First-principles data

| crystal | symmetry | case | functional | result |
|---|---|---|---|---|
| α-aluminum(III) oxide | R-3c, no. 167 | iron replacing aluminum (FeAl), charge 0, spin 5/2, about C3 symmetry, nucleus: Al with 6 O at 1.86 to 1.97 Å, 2.71 Å from the atom with the most spin | r2SCAN on HSE06 geometries | ²⁷Al CQ 2.01 MHz; net unpaired spin inside the atomic Voronoi polyhedron -0.001 electrons |
| wurtzite aluminium nitride | - | nitrogen monovacancy (VN), charge 0, spin 1/2, about Cs symmetry, nucleus: Al with 4 N at 1.88 to 1.89 Å, 3.05 Å from the atom with the most spin | HSE06 | ²⁷Al CQ 1.61 MHz; asymmetry parameter of the electric-field-gradient (EFG) tensor 0.51; net unpaired spin inside the atomic Voronoi polyhedron 0.009 electrons; atomic s spin population ρs (PAW sphere) 0.002 electrons; p-projected spin magnetization within the atom's PAW sphere 0.003 electrons; d-projected spin magnetization within the atom's PAW sphere 0.001 electrons |